GeGaSbTe4, sheet / HSE06 (remark: doubtful: this k-mesh is coarse for a metal) / work function: 4.52 eV
LuNbS6 (lutetium niobium sulfide), free-standing 2D crystal, uniaxially strained in-plane by +3%, normal to a shortest lattice vector / PBE / work function: 5.75 eV
GeGa2Se4, free-standing 2D crystal / LDA (remark: doubtful) / work function: 5.24 eV
Hf2VS6, sheet / rev-vdW-DF2 / work function: 6.01 eV
CoNbS4 (cobalt niobium sulfide), free-standing 2D crystal, uniaxially strained by +1% along a shortest lattice vector / PBE / work function: 5.18 eV
MoReSe4 (molybdenum rhenium selenide), free-standing 2D crystal, uniaxially strained in-plane by +0.8%, normal to a shortest lattice vector / r²SCAN / work function: 4.52 eV
GeBiSbS4, free-standing 2D crystal, in-plane uniaxial ε = +4%, ⊥ shortest lattice translation, other dimensions kept constant / rev-vdW-DF2 (remark: doubtful) / work function: 6.34 eV
GaSbSe3, sheet / LDA / work function: 4.32 eV
carbon, free-standing 2D crystal, in-plane strain: -3%, biaxial / LDA (remark: doubtful) / work function: 4.21 eV
Hf2TaSe6 (hafnium tantalum selenide), free-standing 2D crystal, in-plane strain: +3.2%, biaxial / r2SCAN+rVV10 / work function: 5.01 eV
WVS2Se2, free-standing 2D crystal / PBE+rVV10L / work function: 5.53 eV
HfNbS4 (hafnium niobium sulfide), free-standing 2D crystal, in-plane strain: +2%, biaxial / PBEsol / work function: 5.55 eV